Computed values

Task: estimate the r²SCAN result for a neutral Al vacancy in Al2Hf5N3 (R-3m) (Al-rich).
Answer: formation energy E$_{f}$ 3.59 eV

Q: What does r²SCAN+U give for a neutral vacancy on the As sublattice in tetragonal As$_{8}$O$_{35}$SrV$_{11}$ (P4) (As-rich)?
A: The formation energy E$_{f}$ is 2.16 eV.

Q: What does r²SCAN+rVV10 give for a neutral vacancy on the B sublattice in orthorhombic B$_{2}$F$_{2}$H$_{8}$Zr (Fmm2) (B-rich)?
A: The formation energy E$_{f}$ is 1.77 eV.

Task: estimate the r²SCAN+U result for a neutral vacancy on the O sublattice in rhombohedral B$_{2}$NiO$_{6}$Zr (R-3) (O-rich).
Answer: formation energy E$_{f}$ 6.82 eV

Q: What does r²SCAN give for a neutral O vacancy in NaBa2IrO6 (Fm-3m) (O-rich)?
A: The formation energy E$_{f}$ is 0.84 eV.

Q: What does r²SCAN give for a neutral vacancy on the N sublattice in orthorhombic GaNZr$_{3}$ (Cmcm) (N-rich)?
A: The formation energy E$_{f}$ is 4.90 eV.

Task: estimate the r²SCAN result for a neutral vacancy on the Zn sublattice in tetragonal zinc germanium diphosphide (ZnGeP$_{2}$) (P-42c) (Zn-rich).
Answer: formation energy E$_{f}$ 3.00 eV

Task: estimate the r²SCAN+U result for a neutral vacancy on the Si sublattice in triclinic BCa$_{6}$H$_{3}$Mn$_{8}$Na$_{2}$O$_{45}$Si$_{15}$ (P1) (Si-rich).
Answer: formation energy E$_{f}$ 0.78 eV

Q: What does r²SCAN give for a neutral vacancy on the O sublattice in tetragonal Ag$_{2}$BGaO$_{4}$ (I-4) (O-rich)?
A: The formation energy E$_{f}$ is 2.86 eV.

Task: estimate the r²SCAN result for a neutral vacancy on the O sublattice in cubic Ba$_{2}$CaO$_{6}$Te (Fm-3m) (O-rich).
Answer: formation energy E$_{f}$ 3.97 eV

Q: What does r²SCAN+rVV10 give for a neutral Se vacancy in Lu2CdSe4 (Fd-3m) (Se-rich)?
A: The formation energy E$_{f}$ is 3.65 eV.

Task: estimate the r²SCAN result for a neutral vacancy on the Cd sublattice in monoclinic B$_{4}$Cd$_{7}$O$_{12}$ (P2$_{1}$/c) (Cd-rich).
Answer: formation energy E$_{f}$ 1.88 eV

Q: What does r²SCAN give for a neutral vacancy on the Ti sublattice in monoclinic Pd$_{5}$Ti$_{2}$ (C2/c) (Ti-rich)?
A: The formation energy E$_{f}$ is 2.68 eV.

Task: estimate the r²SCAN result for a neutral vacancy on the O sublattice in rhombohedral B$_{2}$LiO$_{6}$Ta (R-3) (O-rich).
Answer: formation energy E$_{f}$ 6.35 eV

Task: estimate the r²SCAN result for a neutral vacancy on the Fe sublattice in tetragonal FePt$_{2}$ (I4/mmm) (Fe-rich).
Answer: formation energy E$_{f}$ 1.71 eV

Q: What does r²SCAN give for a neutral Fe vacancy in FeAl3Si2 (Pbcn) (Fe-rich)?
A: The formation energy E$_{f}$ is 2.81 eV.